First-principles data

Compound  Space group  System  measured  Method  Remark  Result
TiCoGe  Pnma  -  -  r2SCAN meta-GGA  -  density of states within about 0.4 eV of the Fermi energy 0.708 states/eV per atom
Ba2PdNiSb2  P-6m2  +2.4% biaxial strain in the (0001) plane, other dimensions held  -  DFT (PBEsol)  -  nearest-neighbor distance averaged over all atoms 2.958 Å; shortest Pd–X distance (X in the first shell) 2.640 Å; longest Pd–X distance (X = first-shell neighbor) 2.640 Å
cubic CoF₃  Pm3̄m  -  -  DFT (PBEsol)  -  net magnetic moment μ 0.75 μB/atom
triclinic C₁₀H₄N₂S₂  P1̄  -  -  rVV10  -  calculated bandgap 1.61 eV
orthorhombic SnAg₂BeTe₄  Ama2  -  -  r2SCAN meta-GGA  -  ΔE relative to the I4̄2m configuration 15.50 meV/atom
tetragonal PdMg₂H₄  I4/mmm  -  -  HSE06 hybrid DFT  -  density of states within about 0.2 eV of the Fermi energy 0.073 states/eV per atom
rhombohedral Zr₂Se₃  R3̄  -  -  r2SCAN meta-GGA  -  density of states within about 0.2 eV of the Fermi energy 0.422 states/eV per atom
rhombohedral Pt₃AgCa₂  R3̄m  -  -  HSE06 hybrid DFT  -  enthalpy of formation -0.81 eV atom⁻¹
tetragonal CSe₂  P4₂/mnm  at p = 1.5 GPa  -  r2SCAN+rVV10  -  calculated bandgap 1.86 eV
monoclinic Ni₂Pd₂TiZr₂As₄  Pm  (001) in-plane biaxial strain of +1.5%  -  r2SCAN meta-GGA  -  a-axis lattice constant 6.557 Å; unit-cell parameter b 3.894 Å; c lattice constant 7.290 Å; theoretical density 7.676 g/cm3; nearest-neighbor distance averaged over all atoms 2.481 Å; shortest Ni–X distance (X in the first shell) 2.379 Å
trigonal MoCl₆  P3̄1m  at p = 2 GPa  -  r2SCAN+D3(BJ)  doubtful  hole effective mass (harmonic mean over directions) 0.671 m_e
monoclinic Zn₄BeMgS₆  Cm  -  -  HSE06 hybrid DFT  -  CBM effective mass 0.24 m_e
Mn4N  Pm-3m  +3% biaxial strain in the (110) plane, other dimensions held  unstrained Mn4N (Pm-3m): saturation moment per atom 0.2 μB (0 K)  HSE06 hybrid DFT  -  net magnetic moment μ 2.79 μB/atom
TaCo4Al5  P4/mmm  -  -  r2SCAN meta-GGA  -  enthalpy of formation -0.49 eV atom⁻¹
monoclinic ordered Y₃Sc₀.₅In₀.₅N₄  P2/m  +0.8% strain applied along the [100] axis  -  PET-OMat-S (machine-learned potential)  -  strain energy per atom 0.717 meV/atom; uniaxial stress (tension positive) 2.022 GPa
rhombohedral ordered Hg₀.₄Cd₀.₆Se₀.₆Te₀.₄  R3m  -  -  DFT (PBEsol)  -  volume 30.8 Å³/atom
cubic ZrTlAg₃S₄  P4̄3m  (001) in-plane biaxial strain of +0.5%  -  LAK  -  hole effective mass (harmonic mean over directions) 0.865 m_e
orthorhombic AuYOS  Cmme  -  -  GLLB-SC  -  CBM effective mass 2.11 m_e
tetragonal TiCo₂Mo  I4/mmm  -  -  DFT (PBEsol)  -  enthalpy of formation -0.13 eV atom⁻¹
orthorhombic BiAu₂Sr₂  Cmmm  -  -  MACE-MPA-0 (machine-learned potential)  -  GH 14.86 GPa; VRH Young's modulus 39.24 GPa; Poisson's ratio (Hill) 0.320; speed of sound (longitudinal, polycrystalline) 2.523 km/s; polycrystalline shear wave velocity 1.297 km/s; Debye temperature derived from elastic moduli 140.3 K
orthorhombic NiPt₂Ti₃Si₃  Imm2  -  -  HSE06 hybrid DFT  -  volume 15.8 Å³/atom
monoclinic InB₃N₄  Cm  -  -  SOGGA  doubtful  hole effective mass (harmonic mean over directions) 0.911 m_e
tetragonal FeLaCN  P4/nmm  -  -  OFR2  -  density of states within about 0.2 eV of the Fermi energy 0.391 states/eV per atom
tetragonal Cd₂Co₅Fe  I4/mmm  -  -  PBEsol+DMFT  -  calculated bandgap 0.00 eV
monoclinic ordered CsCaP₀.₅As₀.₅  P2₁/m  -  -  HSE06 hybrid DFT  -  volume 36.2 Å³/atom
rhombohedral Ag₄Ni₃Co  R3m  -  -  DFT (PBEsol)  -  net magnetic moment μ 0.38 μB/atom
tetragonal Au₃Zr₂Y  P4/mmm  -  -  PET-OMAD-S (machine-learned potential)  -  minimum optical phonon frequency ω_min at the Γ point (imaginary modes negative) 46.74 cm-1
monoclinic C₆H₁₀S₂  P2₁/c  (001)-plane biaxial strain: +1.5%, cell clamped out of plane  -  HSE06+D3  -  CBM effective mass 0.88 m_e
rhombohedral In₂Hf₅N₃  R3̄m  -  -  BEEF-vdW  doubtful: it includes the strain energy of another functional's geometry  enthalpy of formation -1.09 eV atom⁻¹
trigonal TiW₃C₂Ge₂  P3m1  same cell size and shape as Nb₃TiC₂Ge₂  -  r2SCAN+SOC  -  calculated bandgap 0.00 eV
cubic GaNi₃  Fm3̄m  -  -  OFR2  -  density of states within about 0.2 eV of the Fermi energy 0.784 states/eV per atom; mean Fermi velocity ⟨vF⟩ 3.032 10⁵ m/s
rhombohedral La₂MgSiO₆  R3̄  -  -  DFT (PBEsol)  -  elastic modulus C13 101.4 GPa; elastic modulus C33 352.7 GPa; elastic modulus C44 85.94 GPa; Poisson's ratio (Hill) 0.350; speed of sound (longitudinal, polycrystalline) 6.295 km/s; polycrystalline shear wave velocity 3.020 km/s